(1 1 0)-oriented Ta8Cr surface [I4/mmm], 20.6 Å thin film
functional: GGA-PBEsol
electronic DOS in a window of about ±0.2 eV centered on the Fermi energy: 1.260 states/eV per atom

(0 1 0)-oriented WAlO4 surface [P2_1/c], 6.8 Å thin film
functional: HSE
electronic DOS in a window of about ±0.2 eV centered on the Fermi energy: 0.334 states/eV per atom

(1 0 0)-oriented BaAu2Ga2 surface [I4/mmm], 9.1 Å thin film
functional: HSE
electronic DOS in a window of about ±0.2 eV centered on the Fermi energy: 0.576 states/eV per atom

YZr4Ru5 [P4/mmm], (110) surface, 4.6 Å film
functional: r²SCAN
electronic DOS in a window of about ±0.2 eV centered on the Fermi energy: 0.759 states/eV per atom

TaWS3Se [Pm]
functional: DFT-LDA
electronic DOS in a window of about ±0.2 eV centered on the Fermi energy: 0.403 states/eV per atom

Mg2Y3Au3In [Amm2], (010) surface, 19.5 Å film
functional: TASK
electronic DOS in a window of about ±0.2 eV centered on the Fermi energy: 0.690 states/eV per atom

(10-10)-oriented Mg3Y3IrZn2 surface [P-62m], 18.5 Å thin film
functional: r2SCAN+SOC
electronic DOS in a window of about ±0.2 eV centered on the Fermi energy: 0.994 states/eV per atom

(10-10)-oriented Ti3TaIn2 surface [P-3m1], 12.1 Å thin film
functional: HISS
electronic DOS in a window of about ±0.2 eV centered on the Fermi energy: 0.567 states/eV per atom

MnIrCoAl [F-43m]
functional: PBEsol+SOC
electronic DOS in a window of about ±0.2 eV centered on the Fermi energy: 0.552 states/eV per atom
largest single-site spin moment (m_max): 2.888 μ_B
largest single-atom μ_orb (magnitude): 0.084 μ_B

(1 0 0)-oriented MgZrAg surface [P4/nmm], 11.5 Å thin film
functional: GGA-PBEsol
electronic DOS in a window of about ±0.2 eV centered on the Fermi energy: 0.699 states/eV per atom

TaAu, (101)-oriented film, ~8 Å thick ({221} of the parent cubic lattice)
functional: r²SCAN
electronic DOS in a window of about ±0.2 eV centered on the Fermi energy: 0.614 states/eV per atom

(0 0 1)-oriented HfZrN2 surface [Pmmn], 16.3 Å thin film
functional: r2SCAN+D3(BJ)
electronic DOS in a window of about ±0.2 eV centered on the Fermi energy: 0.302 states/eV per atom

NiCu3 [P-6m2]
functional: HSE
remark: doubtful: the run may have ended in a false, metastable or unconverged electronic or spin state
electronic DOS in a window of about ±0.2 eV centered on the Fermi energy: 0.299 states/eV per atom
spin polarization near the Fermi level: -21.56 %
largest single-site spin moment (m_max): 0.667 μ_B

(1 0 0)-oriented LaCoIrGe2 surface [I-4m2], 6.1 Å thin film
functional: r2SCAN+rVV10
electronic DOS in a window of about ±0.2 eV centered on the Fermi energy: 0.568 states/eV per atom

ScNiAl2, (001)-oriented film, about 13 Å thick, with tin in place of the outermost aluminum
functional: SCAN+rVV10
remark: doubtful: the average over energy may be far from the value at the Fermi level itself, and can even change the other way
electronic DOS in a window of about ±0.2 eV centered on the Fermi energy: 0.699 states/eV per atom

Co2ZnGe [P4/mmm]
functional: r2SCAN+SOC
electronic DOS in a window of about ±0.2 eV centered on the Fermi energy: 0.567 states/eV per atom